Calculated properties

TASK run on Y6WS12 (R-3) finished: hole mass (harmonic mean over directions) = 0.705 m_e